Q: What does r2SCAN+rVV10 give for Li2UGeTe4 (space group P2/m)?
A: The conduction-band effective mass along the [10−1] axis is 2.5 m_e, the conduction-band effective mass along b is 3.6 m_e and the conduction-band effective mass along the [101] axis is 30 m_e.

Q: What does r2SCAN+rVV10 give for BaCuSb2 (space group Cmcm)?
A: The n(Sb 5p) per atom summed over filled states is 4.0 and the normalized first moment of the occupied Sb 5p projected density of states about EF is -2.90 eV.

Task: estimate the r2SCAN result for langasite-type Sr3Al3NbSi2O14.
Answer: in-plane (ab) hole effective mass 34 m_e and hole effective mass along [001] 1.5 m_e

Task: estimate the r2SCAN result for CaPtGe (space group P21/c).
Answer: absolute value of eQV_zz/h at the germanium nucleus 36.4 MHz and highest pure quadrupole resonance frequency of germanium 5.65 MHz

Q: What does r2SCAN give for Nb2Pd6Pt (space group C2/m)?
A: The σ_abs/V for a small spherical nanoparticle in water at λ = 400–700 nm is 9.1 μm²/μm³ and the σ_abs/V for a small spherical nanoparticle in water at λ = 700–1350 nm is 3.7 μm²/μm³.

Task: estimate the r2SCAN result for VPd2Au5 (space group Pbam).
Answer: vanadium electric field gradient (Vzz) 0.85 ×10²¹ V/m², V quadrupolar asymmetry parameter ηQ 0.29, absolute value of eQV_zz/h at the vanadium nucleus 1.07 MHz, highest pure quadrupole resonance frequency of vanadium 0.227 MHz, palladium electric field gradient (Vzz) -2.35 ×10²¹ V/m² and Pd quadrupolar asymmetry parameter ηQ 0.16

Q: What does r2SCAN+rVV10 give for C22H38Cl2O8P2Pt (space group P-1)?
A: The convex hull distance ΔE_hull is 172 meV atom⁻¹, the atomization energy per atom is 4.43 eV/atom, the theoretical density is 1.92 g/cm3 and the ΔEf with SOC is -0.361 eV/atom.

Q: What does r2SCAN+rVV10 give for C6H16Br4N2Pb (space group P21/c)?
A: The convex hull distance ΔE_hull is 137 meV atom⁻¹, the atomization energy per atom is 3.83 eV/atom, the theoretical density is 2.83 g/cm3 and the ΔEf with SOC is -0.299 eV/atom.

Q: What does r2SCAN give for U2N2S (space group P-3m1)?
A: The net magnetization is 0.0 μB/atom.

Q: What does r2SCAN give for EuS (space group Pm-3m)?
A: The R at λ = 450 nm is 26 %, the R at λ = 550 nm is 20 %, the R at λ = 633 nm is 16 % and the R at λ = 650 nm is 15 %.

Task: estimate the r2SCAN result for the 99Ru Mössbauer spectrum of HfRu3Al2 (space group P4/mmm).
Answer: average isomer shift relative to Ru metal -0.32 mm/s

Task: estimate the r2SCAN result for MoFe5 (space group F-43m).
Answer: imaginary part of the interband dielectric function at 3 eV 22 and imaginary part of the interband dielectric function at 5 eV 8.9

Q: What does r2SCAN give for Y7Pd2S2 (space group Imm2)?
A: The heat of formation is -1.1 eV/atom.

Q: What does r2SCAN give for Sc2NiRh3 (space group R-3m)?
A: The heat of formation is -0.7 eV/atom.

Task: estimate the r2SCAN result for AgIn (space group Pmmn).
Answer: imaginary part of the interband dielectric function at 3 eV 8.1 and imaginary part of the interband dielectric function at 5 eV 2.1

Q: What does r2SCAN+rVV10 give for Ba2YInSe5 (space group Cmc21)?
A: The n(Se 4p) per atom summed over filled states is 5.0 and the Se 4p-band center vs. VBM (occupied states) is -1.58 eV.

Q: What does r2SCAN give for HfRhCuZn (space group I-4m2)?
A: The product of resistivity and electron mean free path along the least favourable axis is 83.8 ×10⁻¹⁶ Ω m².

Task: estimate the r2SCAN result for Rh3PdPt12 (space group P4/mmm).
Answer: n(Rh 4d) per atom summed over filled states 8.2, normalized first moment of the occupied Rh 4d projected density of states about EF -2.67 eV, n(Pd 4d) per atom summed over filled states 9.2, normalized first moment of the occupied Pd 4d projected density of states about EF -2.87 eV, n(Pt 5d) per atom summed over filled states 8.9 and normalized first moment of the occupied Pt 5d projected density of states about EF -3.54 eV

Q: What does r2SCAN give for Ni6Sn2Si (space group P-62m)?
A: The mean Bader charge on nickel atoms is -0.21 e, the mean Bader charge on tin atoms is 0.30 e and the mean Bader charge on silicon atoms is 0.64 e.

Task: estimate the r2SCAN+U result for NiGeF6 (space group R-3).
Answer: pressure coefficient of the band gap dE_g/dP 39.4 meV/GPa, computed change in band gap per unit volumetric strain -1.45 eV, computed aV (lowest direct gap) -1.40 eV, d ln M/d ln V -0.03 and K 36.7 GPa

Q: What does r2SCAN give for Y5CoGa2 (space group Pbam)?
A: The net magnetization is 0.0 μB/atom.

Task: estimate the r2SCAN result for AgGa2 (space group P-3m1).
Answer: color coordinate L* 91, a* (CIELAB colour) 1, colour coordinate b* -3 and CIELAB chroma C* 3

Q: What does r2SCAN give for SrAgAs (space group P-62m)?
A: The nearest-neighbour Ag–As distance is 2.87 angstrom and the nearest-neighbour Sr–As distance is 3.09 angstrom.

Q: What does r2SCAN+U give for Na4Fe3AlO8 (space group P1)?
A: The effective electron mass in the a direction is 15 m_e.

Q: What does r2SCAN give for NdPS (space group Pnma)?
A: The me* (DOS) is 0.33 m_e, the Nc at room temperature is 4.7e+18 cm⁻³, the CB1–CB2 separation is 0.33 eV, the mh* is 2.4 m_e, the hole density-of-states effective mass is 3.2 m_e and the hole effective density of states (Nv) at room temperature is 1.5e+20 cm⁻³.

Task: estimate the r2SCAN result for SrRh2SnBi (space group P4/nmm).
Answer: orbital-resolved DOS at EF for Sr 4d (eV⁻¹ per Sr atom) 0.49, orbital-resolved DOS at EF for Rh 4d (eV⁻¹ per Rh atom) 0.77, orbital-resolved DOS at EF for Sn 5s (eV⁻¹ per Sn atom) 0.039, orbital-resolved DOS at EF for Sn 5p (eV⁻¹ per Sn atom) 0.56, orbital-resolved DOS at EF for Bi 6s (eV⁻¹ per Bi atom) 0.031 and orbital-resolved DOS at EF for Bi 6p (eV⁻¹ per Bi atom) 0.47

Task: estimate the r2SCAN+U result for Ca2CrNbO6 (space group I4/m).
Answer: mean Bader charge on calcium atoms 1.62 e, mean Bader charge on chromium atoms 1.91 e, mean Bader charge on niobium atoms 2.83 e and mean Bader charge on oxygen atoms -1.33 e

Task: estimate the r2SCAN+rVV10 result for K4CuP2S8 (space group P-1).
Answer: convex hull distance ΔE_hull 7 meV atom⁻¹, atomization energy per atom 3.58 eV/atom and theoretical density 2.37 g/cm3

Task: estimate the r2SCAN+U result for Li2MnF6 (space group P-3m1).
Answer: stiffness coefficient c11 111 GPa, stiffness coefficient c12 29.6 GPa, stiffness coefficient c13 28.7 GPa, stiffness coefficient c33 98.5 GPa, stiffness coefficient c44 28.5 GPa and stiffness coefficient c14 1.2 GPa

Q: What does r2SCAN give for FeCoB2 (space group Pmn21)?
A: The average volume per atom is 8 Å³ per atom.

Task: estimate the HSE06 result for Mn6O5F7 (space group P1).
Answer: computed electronic band gap 0.1 eV

Q: What does r2SCAN give for BaCa4Cu2N4 (space group P4/ncc)?
A: The heat of formation is -0.8 eV/atom.